Calculated properties

Calculations on the (011̄8) surface of rhombohedral Ti₄In₂B₂C in R3̄m, #166 with DFT-r2SCAN yield a surface energy γ of 2.09 J/m².

With DFT-r2SCAN, we obtain for the (113) surface of tetragonal Pd₅Ag₂Au₅ in P4̄m2, #115 a surface energy γ of 1.20 J/m².

Calculations on the (110) surface of cubic Fe₈Co₇Cu in Pm3̄m, #221 with DFT-r2SCAN yield a surface energy γ of 2.54 J/m².

With DFT-r2SCAN, we obtain for the (111) surface of monoclinic ZrW₂O₈ in C2/c, #15 a surface energy γ of 0.80 J/m².

Calculations on the (201̄) surface of cuspidine-type Gd₄Ga₂O₉ with DFT-r2SCAN yield a surface energy γ of 1.15 J/m².

Calculations on the (112̄) surface of triclinic CeHf₃O₈ in P1̄, #2 with DFT-r2SCAN yield a surface energy γ of 1.05 J/m².

With DFT-r2SCAN, we obtain for the (010) surface of Ga3Al3O8 in Cm a surface energy γ of 1.63 J/m².

With DFT-r2SCAN, we obtain for the (100) surface of cubic NbTc₂Ge in Fm3̄m, #225 a surface energy γ of 2.55 J/m².